Computed values

rev-vdW-DF2 predicts that OH* on Ni-terminated δ-Ni2Si(100) (b < a < c) (in-plane cell area 1.05 nm²) (remark: not checked against measurements; the surface itself rearranges; at best metastable in rev-vdW-DF2) has a mean formation energy per adsorbate (12.4 per nm², against H2O(g) and H2(g)) of -0.34 eV. r²SCAN on PBEsol geometries predicts that randomly distributed substitutional Nb on Al sites in Al3Nb (niobium trialuminide) [#139] (12.0 point defects per 100 sites of the D0₂₂ lattice, corresponding to 16% of the aluminum sites) has a rough share of the projected density of states at the Fermi level (on Al) of 9 % and a rough share of the projected density of states at the Fermi level (on Nb) of 91 %. r²SCAN+rVV10//rev-vdW-DF2 predicts that atomic O adsorbed on Rh(111) (remark: the same calculation in rev-vdW-DF2 missed its lab check; the slab's lower magnetic state isn't used) has a formation energy (against H2O(g) and H2(g)) of 0.17 eV. r²SCAN on HSE06 geometries gives interstitial Zr in monoclinic ZrO2 [P21/c] (charge -1, spin 1/2, about C1 symmetry, nucleus: O with 4 Zr at 2.14 to 2.26 Å, 2.15 Å from the atom with the most spin) a net spin on the atom (in its Voronoi cell) of 0.016 electrons. LAK on r²SCAN geometries predicts that an O atom (bonded to 2 In, 1 Ga and 1 Zn at 1.89 to 2.26 Å) in a-In–Ga–Zn–O with cation ratio In:Ga:Zn = 4:2:3 (pristine, quenched model 4) (remark: such values missed their lab check; a learned potential made the glass) has a quadrupole coupling C_Q of ¹⁷O of 2.53 MHz. GGA-PBEsol gives the [1-12] step on the (110) surface of Cu (copper) [#225] (stepped (7 5 -1) face without reconstruction, monolayer steps, 6.2 Å terrace width, mean of the 11-coordinate Cu atoms counting bonds up to 3.03 Å) an outward displacement from the bulk site (normal to the vicinal surface) of 0.06 Å, a mean change in its bond lengths from the bulk of -0.3 % and a centre of its occupied d states (relative to the Fermi level) of -2.82 eV. harmonic transition-state theory on r²SCAN+rVV10//rev-vdW-DF2 predicts that COOH* dissociation into CO* and OH* on Ru(10-15) (remark: the same calculation in rev-vdW-DF2 missed its lab check on barriers) has a log10 of the forward rate constant in s⁻¹ (200 °C) of 9.5, a log10 of the forward rate constant in s⁻¹ (300 °C) of 10.2, a log10 of the forward rate constant in s⁻¹ (400 °C) of 10.7 and a log10 of the backward rate constant in s⁻¹ (300 °C, per site at unit coverages) of -2.1. binary-encounter-Bethe (BEB) theory on Hartree-Fock orbitals with an ωB97M-V threshold predicts that gaseous Zr(O)H2 (name: dihydridooxozirconium) (remark: not checked against measurements; Hartree-Fock's electronic state may differ from DFT's) has a total electron-impact ionization cross section at 100 eV of 6.76 Å², a total electron-impact ionization cross section at 200 eV of 5.41 Å², a total electron-impact ionization cross section at 500 eV of 3.21 Å² and a total electron-impact ionization cross section at 1000 eV of 1.96 Å². transition-state theory on ωB97M-V//r²SCAN+rVV10 predicts that the reaction Hf(NEtMe)4 → HfC12H32N4(H)* (in which the surface's O-H bond parts, with what it took from the surface in brackets; Hf(NEtMe)4 = tetrakis(ethylmethylamido)hafnium) at a full inhibitor layer of bis(dimethylamino)dimethylsilane (bound by SiMe2(NMe2)2 + H* → SiC4H12N* + C2H7N; 1.7 per nm²), less one molecule per cell, on amorphous HfO2 surface with an OH density of 6.7 nm⁻² (in-plane cell area 1.19 nm², pressure of the gas 10 Pa) (remark: not checked against measurements; a product has no bond to the surface, and might desorb; crowded by its periodic images; one patch of a glass that a learned potential made; the product can fall back, so it assumes a further step that takes 1 s; with estimated vibrations) has a log10 of the net rate per site in s⁻¹, ignoring competing reactions (150 °C) of -2.9, a log10 of the net rate per site in s⁻¹, ignoring competing reactions (250 °C) of -4.7 and a log10 of the net rate per site in s⁻¹, ignoring competing reactions (350 °C) of -7.2. LAK gives Nb4NiSi [P4/mcc] (r2SCAN structure) a ballistic conductance per area (across the (001) plane) of 0.572 ×10¹⁵ S/m², a ballistic conductance per area (across the (100) plane) of 0.354 ×10¹⁵ S/m², a ballistic conductance per area (across the (110) plane) of 0.358 ×10¹⁵ S/m², a ballistic conductance per area (across the (101) plane) of 0.501 ×10¹⁵ S/m² and a ballistic conductance per area (across the (111) plane) of 0.467 ×10¹⁵ S/m². r²SCAN + T-matrix and Boltzmann transport predicts that W substituting for B (W_B) in c-boron monophosphide (charge state +1, 2 unpaired electrons, free-carrier scattering neglected, defect concentration 1 × 10²⁰ cm⁻³) (remark: this method missed its lab check on dopants that give free carriers; leaves out scattering by the defect's spin or reorientation) has a mean phonon-defect scattering rate (1.5 THz) of 2.2 ns⁻¹, a mean phonon-defect scattering rate (2 THz) of 15 ns⁻¹, a mean phonon-defect scattering rate (3 THz) of 880 ns⁻¹, a mean phonon-defect scattering rate (4 THz) of 64 ns⁻¹, a mean phonon-defect scattering rate (6 THz) of 100 ns⁻¹ and a mean phonon-defect scattering rate (8 THz) of 170 ns⁻¹. r²SCAN-D4//PBE0-D3(BJ) gives the gas-phase reaction Zn(C2H5)(hfac) → Zn(C2H5) + hfac (hfac: hexafluoroacetylacetonate) (remark: not checked against measurements) a reaction enthalpy at 298 K of 421.8 kJ/mol.